Simulation summary

Crystal & Symmetry & System & Method & Remark & Result \\
\hline
strontium tungsten telluride Sr$_3$WTe$_5$ & P2/m & - & r²SCAN & - & density 5.80 g/cm3; energy relative to competing phases 34 meV/atom; E$_{coh}$ 4.11 eV atom⁻¹; DOS at the Fermi level 0.07 per eV per atom \\
intermetallic HfNbMn$_4$Al$_2$ & P4/mmm & - & r²SCAN & - & B$_0$ 91 GPa \\
intermetallic FeNi$_2$Au & Pmc2$_1$ & - & r²SCAN & the magnetic order is undecided & largest atomic magnetic moment 3.13 μ_B; volume magnetization μ$_{0M}$ 1.01 T; absolute spin polarisation at the Fermi level 36 %; E(lowest non-FM order) − E(FM) 0.0 meV per magnetic atom \\
YTiF7 & Pmmn & - & HSE & - & computed VBM–CBM gap 5.91 eV \\
FeNbO2F4 & Pc & - & r2SCAN+U+rVV10 & - & cell volume per atom 13.1 A^3/atom \\
Li$_2$C$_2$O$_4$·10H$_2$O & C2/m & - & r2SCAN+rVV10 & - & density 1.50 g/cm3; energy relative to competing phases 55 meV/atom; E$_{coh}$ 3.94 eV atom⁻¹ \\
yttrium indium nitride YInN$_2$ & Fd-3m & - & r²SCAN & - & formation energy -0.94 eV atom⁻¹ \\
At$_4$CsRb$_2$Tl & R-3m & (0001) surface & r2SCAN+rVV10 & - & surface energy 0.23 J/m^2 \\